Computed values

Task: estimate the r²SCAN+rVV10 result for TiAsTe (#71).
Answer: bulk modulus 92 GPa

Task: estimate the r²SCAN+rVV10 result for ZnCl2 (R-3m).
Answer: net magnetic moment 0.0 μB/atom

Q: What does r²SCAN give for LiTi2VN4 (#119)?
A: The shear modulus is 184 GPa and the Young's modulus is 442 GPa.

Task: estimate the GGA-PBEsol result for TiVMn3Sn (#156).
Answer: density 8.10 g/cm³, energy above competing phases 93 meV/atom and states at Fermi level 0.43 per eV per atom

Q: What does r²SCAN give for MgHfCu4 (#216)?
A: The density is 8.96 g/cm³, the energy above competing phases is 8 meV/atom, the cohesive energy is 4.09 eV/atom and the states at Fermi level is 0.28 per eV per atom.

Q: What does HSE give for Sr2SBr2 (#166)?
A: The calculated band gap is 4.6 eV.

Task: estimate the r²SCAN+rVV10 result for Ag2S3O6 (#15).
Answer: formation energy -0.9 eV/atom

Q: What does r²SCAN give for VGe (#221)?
A: The net magnetic moment is 0.0 μB/atom.